- CaCuCN (P4/nmm): DFT-r2SCAN ΔH<sub>f</sub> -0.38 eV/atom
- Ga2Al2BAs5 (R3m): DFT-HSE06 ΔH<sub>f</sub> -0.32 eV/atom
- tetragonal CdMgSb<sub>4</sub>Si<sub>2</sub> (I-4, No. 82): PET-MAD-S 1.6 (machine-learned potential) ΔH<sub>f</sub> -0.05 eV/atom
- ScGeSe3 (Cmc21): DFT-HSE06 (remark: doubtful: it includes the strain energy of another functional's geometry) ΔH<sub>f</sub> -1.01 eV/atom
- orthorhombic HfN<sub>4</sub>Ti<sub>2</sub>V (Cmmm, No. 65): TM ΔH<sub>f</sub> -1.65 eV/atom
- tetragonal Hf<sub>2</sub>W (I4/mmm, No. 139): RPA@r2SCAN ΔH<sub>f</sub> 0.17 eV/atom
- tetragonal AlAs<sub>4</sub>Ga<sub>2</sub>In (P-42m, No. 111): optB88-vdW ΔH<sub>f</sub> -0.35 eV/atom
- rhombohedral Al<sub>4</sub>CuGaO<sub>8</sub> (R3m, No. 160): SevenNet-0 (machine-learned potential) ΔH<sub>f</sub> -2.47 eV/atom
- tetragonal AuCu<sub>2</sub>Zn<sub>5</sub> (I4/mmm, No. 139): DFT-HSE06 (remark: doubtful: it includes the strain energy of another functional's geometry) ΔH<sub>f</sub> -0.10 eV/atom
- Ta2HfW3 (Cmmm): optB88-vdW (remark: doubtful: it includes the strain energy of another functional's geometry) ΔH<sub>f</sub> 0.02 eV/atom
- trigonal CF<sub>2</sub>N<sub>2</sub>Sr<sub>2</sub> (P-3m1, No. 164): PET-MAD-S 1.6 (machine-learned potential) ΔH<sub>f</sub> -2.42 eV/atom
- KNaCs2Se2 (P4mm): DFT-HSE06 ΔH<sub>f</sub> -0.96 eV/atom
- LiSn2I5 (C2): SevenNet-0 (machine-learned potential) ΔH<sub>f</sub> -0.82 eV/atom
- Ba2SnO4 (P21/m): DFT-r2SCAN ΔH<sub>f</sub> -2.40 eV/atom
- monoclinic Al<sub>2</sub>BNP<sub>2</sub> (Cm, No. 8): DFT-r2SCAN ΔH<sub>f</sub> -0.69 eV/atom
- tetragonal Ga<sub>2</sub>GeZr (I4/mmm, No. 139): r2SCAN+rVV10 ΔH<sub>f</sub> -0.45 eV/atom